{"compound": "strontium dithionate", "space_group": "R3, no. 146", "method": "r²SCAN+D3(BJ)-ATM", "mean high-frequency relative permittivity": 2.140, "directionally averaged long-wavelength refractive index": 1.463, "double refraction (n_e − n_o)": -0.017}
{"compound": "PtLaNAs", "space_group": "P4/nmm, no. 129", "method": "PET-OMat-S (machine-learned potential)", "E_f [eV per atom]": -0.80}
{"compound": "HgCd5S4Se2", "space_group": "C2, no. 5", "method": "PET-OMat-S+D3(BJ) (machine-learned potential)", "mean atomic volume [A^3/atom]": 22.9}
{"compound": "Ta2Zr2GeSi", "space_group": "P4mm", "system": "on the lattice of Ta2V2GeSi", "method": "DFT-HSE06", "DOS within ~0.2 eV of E_F [states/eV per atom]": 0.468}
{"compound": "Zn2IrGe", "space_group": "P63/mmc, no. 194", "method": "DFT-r2SCAN", "E_f [eV per atom]": -0.27}
{"compound": "GaCuPdBa", "space_group": "R3m, no. 160", "method": "PET-MAD-S 1.6 (machine-learned potential)", "bulk modulus K [GPa]": 55}
{"compound": "MoNb2O8", "space_group": "P1, no. 1", "system": "+2.4% biaxial strain parallel to (001)", "method": "SevenNet-l3i5 (machine-learned potential)", "mean atomic volume [A^3/atom]": 15.2}
{"compound": "SnCuLaS3", "space_group": "P21/m, no. 11", "method": "DFT-PBEsol", "static dielectric constant κ": 24.7}
{"compound": "Na5H3F2", "space_group": "C2/m, no. 12", "method": "DFT-PBEsol", "harmonic mean of the directional hole effective masses [mₑ]": 1.584, "Hill shear modulus [GPa]": 23.90, "Hill Young's modulus E_H [GPa]": 57.34, "ν_H": 0.200, "longitudinal sound velocity v_l (polycrystalline) [km s⁻¹]": 5.680}
{"compound": "YClBr2", "space_group": "C2/m, no. 12", "system": "+2.25% biaxial strain in (001), no Poisson relaxation", "method": "HSE06+D3", "lowest q = 0 optical phonon frequency ν_opt (minus sign if imaginary) [cm-1]": 36.54}
{"compound": "Ca3ZnO4", "space_group": "Cmmm", "method": "HSE06+BSE", "RI at 589 nm (incl. excitons)": 2.099}
{"compound": "Cd3Mg2Se3Te2", "space_group": "R3m, no. 160", "system": "-2.4% [0001] uniaxial strain", "method": "DFT-HSE06", "lowest q = 0 optical phonon frequency ν_opt (minus sign if imaginary) [cm-1]": 23.64}
{"compound": "Pt2Ir", "space_group": "I4/mmm, no. 139", "method": "DFT-PBEsol", "DOS within ~0.2 eV of E_F [states/eV per atom]": 1.728, "mean Fermi velocity ⟨v_F⟩ [10⁵ m/s]": 3.754, "directionally averaged bare plasma frequency [eV]": 7.870, "in-plane Drude plasma frequency [eV]": 7.862, "ω_p ∥ c [eV]": 7.887, "orientationally averaged ρλ figure of merit [10⁻¹⁶ Ω m²]": 3.874}
{"compound": "KRbO2", "space_group": "C2/c, no. 15", "method": "DFT-r2SCAN", "mean atomic volume [A^3/atom]": 20.5}
{"compound": "MoWCaSrO8", "space_group": "I-4, no. 82", "method": "DFT (LDA)", "remark": "doubtful", "CBM effective mass [mₑ]": 2.58}
{"compound": "AlZn3O4", "space_group": "I-42m, no. 121", "method": "DFT (LDA)", "mean atomic volume [A^3/atom]": 11.4}
{"compound": "Ti2SSe3", "space_group": "Pm, no. 6", "method": "r²SCAN+D3(BJ)", "E_f [eV per atom]": -1.38}
{"compound": "MgSrSi3", "space_group": "I-4m2, no. 119", "method": "DFT-r2SCAN", "mean atomic volume [A^3/atom]": 21.1}
{"compound": "Cu4RhNb", "space_group": "F-43m, no. 216", "system": "at a pressure of 9 GPa", "method": "HSE12", "lowest q = 0 optical phonon frequency ν_opt (minus sign if imaginary) [cm-1]": 94.43}
{"compound": "AlScN2", "space_group": "I41/amd, no. 141", "system": "at a pressure of 4 GPa", "method": "DFT-r2SCAN", "calculated bandgap [eV]": 1.33}
{"compound": "BaAsBS4", "space_group": "C2/m, no. 12", "method": "DFT-r2SCAN", "calculated bandgap [eV]": 2.51}
{"compound": "Al4Ru2Ti3Sc3", "space_group": "I4/mmm, no. 139", "method": "mBEEF", "mean atomic volume [A^3/atom]": 16.6}
{"compound": "Ga5Sb3Se3", "space_group": "Pmm2, no. 25", "method": "DFT-r2SCAN", "E_f [eV per atom]": -0.41}
{"compound": "AlBaSiN3", "space_group": "P21, no. 4", "method": "DFT-r2SCAN", "lowest q = 0 optical phonon frequency ν_opt (minus sign if imaginary) [cm-1]": 113.2}